Calculations on the etch step (*O)SiF3 + CF2(g) → SiF3-CF2-*O (CF2 inserting into the Si-O back bond; once the site has reacted with 2 HF) on α-cristobalite SiO2(101) slab terminated by 4.9 single Si–OH groups per nm² of surface (1.63 nm² supercell) with r2SCAN+rVV10 (remark: charges from the smooth valence density) yield a net charge of the gas-derived atoms at the transition state from Bader analysis of -0.19 e and an overall Bader (AIM) charge on the atoms of gas-phase origin with the products adsorbed on the surface of -0.10 e.